First-principles data

compound	space group	case	functional	remark	result
HfZrSi2O8	I-4m2, #119	-4.5% (001) biaxial strain, out-of-plane dimension fixed	PBEsol	doubtful	E_strain 81.41 meV per atom
sphalerite (zinc sulphide)	-	uniaxial strain ε = +1.6% along [111]	WC	-	E_strain 1.876 meV per atom; uniaxial tensile stress (negative in compression) 1.933 GPa
Ta2NbW3	Cmmm	-1% biaxial strain in the (001) plane	PET-OMAD-S (machine-learned potential)	-	E_strain 2.997 meV per atom; average in-plane stress (tensile positive) -2.929 GPa
ZnCdGaAl3O8	R3m, #160	+0.75% isotropic strain within the (0001) plane	PBEsol	-	E_strain 1.220 meV per atom; average in-plane stress (tensile positive) 2.577 GPa
NiAs-type manganese(II) selenide	-	+1% [1-100] uniaxial strain, lateral dimensions fixed	PET-OMat-S (machine-learned potential)	-	E_strain 0.457 meV per atom; uniaxial tensile stress (negative in compression) 0.751 GPa
Cu2O	Pn-3m	+2% uniaxial strain along [110], other dimensions held	PBEsol	doubtful	E_strain 0.990 meV per atom
PtAgCu2	P2/m	+2% biaxial strain in the (001) plane, other dimensions held	EAM (force field)	-	E_strain 9.723 meV per atom; average in-plane stress (tensile positive) 5.540 GPa
hafnia	C2/m, #12	-0.8% isotropic strain within the (100) plane	PBE	-	E_strain 1.702 meV per atom; average in-plane stress (tensile positive) -2.162 GPa
Sr3Hf3Al16	C2/m, #12	-1% isotropic strain within the (001) plane	PBE	doubtful	E_strain 1.896 meV per atom
Bi2Sb2Se3Te3	Cm, #8	-3% isotropic strain within the (001) plane	PBE+D3(BJ)	-	E_strain 10.88 meV per atom; average in-plane stress (tensile positive) -2.011 GPa
Ta	Im-3m	+2.4% uniaxial strain along [110], other dimensions held	EAM (force field)	-	E_strain 10.45 meV per atom; uniaxial tensile stress (negative in compression) 8.260 GPa
Ni3Fe	Pmmn, #59	+3% (001) biaxial strain, out-of-plane dimension fixed	EAM (force field)	-	E_strain 23.01 meV per atom; average in-plane stress (tensile positive) 10.33 GPa
beta-indium monoselenide	P63/mmc, #194	+0.8% isotropic strain within the (0001) plane	LDA	-	E_strain 0.936 meV per atom; average in-plane stress (tensile positive) 0.651 GPa
Li2TaNbO6	Pmm2, #25	sheared by +1.2% between the [010] and [001] axes	PBE	-	E_strain 0.230 meV per atom; shearing stress 0.467 GPa
CoAg2Al	P3m1, #156	uniaxial strain ε = -0.75% along [11-20]	PET-OMat-S (machine-learned potential)	-	E_strain 0.248 meV per atom; uniaxial tensile stress (negative in compression) -0.745 GPa
C36 TiCo2	-	uniaxial strain ε = +2% along [0001]	SevenNet-l3i5 (machine-learned potential)	-	E_strain 2.822 meV per atom; uniaxial tensile stress (negative in compression) 3.692 GPa
Au4In7Sb	Amm2, #38	+3% [010] uniaxial strain, lateral dimensions fixed	PBEsol	-	E_strain 6.545 meV per atom; uniaxial tensile stress (negative in compression) 2.850 GPa
Co3O4	Fd-3m	+4.5% biaxial strain in the (001) plane	RPBE	doubtful	E_strain 16.16 meV per atom; average in-plane stress (tensile positive) 6.723 GPa
InGa3As2Sb2	Pm, #6	-3% (001) biaxial strain, out-of-plane dimension fixed	PET-OMat-S (machine-learned potential)	-	E_strain 19.19 meV per atom; average in-plane stress (tensile positive) -3.816 GPa
Ba2TaSnO6	P4/mmm, #123	+2.4% isotropic strain within the (100) plane	PET-OMat-S (machine-learned potential)	-	E_strain 11.83 meV per atom; average in-plane stress (tensile positive) 4.982 GPa
Cd4S3Se	C2/m, #12	-1% isotropic strain within the (001) plane	r2SCAN	-	E_strain 2.136 meV per atom; average in-plane stress (tensile positive) -1.437 GPa
Bi3SbTe6	R3m	-1% biaxial strain in the (0001) plane	PBE+D3(BJ)	-	E_strain 1.374 meV per atom; average in-plane stress (tensile positive) -0.667 GPa
TaVN2	P-6, #174	uniaxial strain ε = +0.75% along [1-100]	PBEsol	-	E_strain 0.633 meV per atom; uniaxial tensile stress (negative in compression) 2.947 GPa
zinc-blende gallium(III) arsenide	F-43m, #216	-3% (001) biaxial strain, out-of-plane dimension fixed	bond-order (force field)	-	E_strain 23.19 meV per atom; average in-plane stress (tensile positive) -5.777 GPa
ZrPbS	P4/nmm	-4.5% biaxial strain in the (001) plane	r2SCAN+rVV10	doubtful: it includes the strain energy of another functional's geometry	E_strain 89.68 meV per atom
Zn2SiGeP4	Pc, #7	+1.2% isotropic strain within the (010) plane	PET-OMat-S+D3(BJ) (machine-learned potential)	-	E_strain 3.111 meV per atom; average in-plane stress (tensile positive) 2.138 GPa
TiSn3S7Se	P3m1, #156	uniaxial strain ε = -1.5% along [11-20]	rev-vdW-DF2	-	E_strain 1.791 meV per atom; uniaxial tensile stress (negative in compression) -1.745 GPa
Pt2SnSi	Pmn21, #31	-1% isotropic strain within the (001) plane	PET-OMAD-S (machine-learned potential)	-	E_strain 2.254 meV per atom; average in-plane stress (tensile positive) -2.159 GPa
In2AlAsSb2	Imm2	+1.2% biaxial strain in the (100) plane	r2SCAN	-	E_strain 2.878 meV per atom; average in-plane stress (tensile positive) 1.247 GPa
Ag2TaNbO6	R3	+3.6% biaxial strain in the (0001) plane	PET-MAD-S 1.6 (machine-learned potential)	-	E_strain 22.06 meV per atom; average in-plane stress (tensile positive) 7.565 GPa
Ge3Si	R3m	-2.25% biaxial strain in the (0001) plane, other dimensions held	LDA	-	E_strain 14.72 meV per atom; average in-plane stress (tensile positive) -5.207 GPa
spinel cadmium aluminate	-	+1.6% [001] uniaxial strain, lateral dimensions fixed	LDA	-	E_strain 1.980 meV per atom; uniaxial tensile stress (negative in compression) 3.828 GPa